DFT results

Calculations on Cu3Au3Ag2In6Sn2 (Fmm2) with optB88-vdW (remark: doubtful: it includes the strain energy of another functional's geometry) yield an energy of mixing from Au3AgIn3Sn and Cu3AgIn3Sn in the Pmm2 structure of 13.57 meV/atom.
With r²SCAN+SOC, we obtain for D022 Al₃Ti a density of states within about 0.4 eV of the Fermi level of 0.419 states/eV per atom.
With DFT (r2SCAN), we obtain for the (001) surface of SrAgCrTe3 (P21/m) (9.4 Å film) (remark: doubtful) a work function of 5.24 eV.
With DFT (r2SCAN), we obtain for the (110) facet of LaNiSc₂ (P4/mmm) (9.2 Å thick film) a calculated band gap of 0.00 eV.
With HSE12s, we obtain for the (010) facet of Bi₅La₆Sb (C2/m) (13.9 Å thick film) a work function of 3.56 eV.
With DFT (LDA), we obtain for AgCl₆CoCs₂ (P-3m1) (remark: doubtful: it includes the strain energy of another functional's geometry) a formation energy of -1.31 eV/atom.
Calculations on a (100)-oriented slab of SbSiTi (approximately 9 Å thick, indexed in the ordered unit cell, with Hf on the outermost Ti sites) with DFT-PBEsol yield a mean distance to the nearest neighbour of 2.661 Å, a height between the outermost atoms of 7.455 Å and a distance from a replaced site to the nearest atom of the rest of the film of 2.662 Å.
Calculations on substitutional molybdenum on the iron site in FeHf₅Sb₂ (C2/c) (site fraction 1/4) with N12-SX yield a density of states within about 0.4 eV of the Fermi level of 0.586 states/eV per atom.